{"compound": "hexagonal AlN", "space_group": "#187", "system": "started as P-6m2", "method": "rVV10", "cell length a [angstrom]": 3.151, "lattice parameter c [angstrom]": 5.972, "crystallographic density Dx [g/cm³]": 2.651, "⟨dNN⟩ [angstrom]": 1.819, "shortest interatomic distance involving Al [angstrom]": 1.819, "measured": "AlN (wurtzite, P63mc): density = 3.26 g/cm³ (300 K)"}
{"compound": "trigonal ordered GaSe₀.₂₅S₀.₇₅", "space_group": "#156", "system": "+1.6% biaxial strain in the (0001) plane", "method": "PBE+D3(BJ)", "strain component in the direction normal to (0001) [%]": -0.900}
{"compound": "TaNbP2", "space_group": "Imm2", "system": "+1% biaxial strain in the (100) plane", "method": "GGA-PBEsol", "E(ε) − E(0) [meV per atom]": 3.213, "mean in-plane stress σ∥ (positive = tensile) [GPa]": 3.314}
{"compound": "tetragonal SnH", "space_group": "#131", "method": "GGA-PBE", "mean atomic volume [Å³/atom]": 17.2}